First-principles data

formula & case & method & Bi Bader charge [e] & Hirshfeld spin moment of Bi [μB] & total magnetic moment [μB] & d_min(Bi–H) [angstrom] & d_min(Bi–C) [angstrom] \\
\hline
single Bi atom on suspended graphene with a hexavacancy (one C6 ring missing) whose 6 rim atoms are each saturated with one H & adsorbed state, relaxed & r2SCAN+rVV10 & 0.08 & 2.73 & 3 & 3.38 & 4.01 \\